## TaW7 in C2/m
DFT (r2SCAN) results
shortest distance from W to its first shell of neighbours: 2.745 Å
longest distance from W to its first shell of neighbours: 2.772 Å

## W2VS3Se3 in Cm, monoclinic
r²SCAN+D3(BJ) results
shortest distance from W to its first shell of neighbours: 2.377 Å
longest distance from W to its first shell of neighbours: 2.533 Å

## tin tungsten oxide (SnWO5) in C2, monoclinic
DFT (r2SCAN) results
shortest distance from W to its first shell of neighbours: 1.777 Å
longest distance from W to its first shell of neighbours: 2.116 Å

## yttrium tungsten arsenide (YWAs3) in P21/m, monoclinic
DFT (r2SCAN) results
shortest distance from W to its first shell of neighbours: 2.360 Å
longest distance from W to its first shell of neighbours: 2.615 Å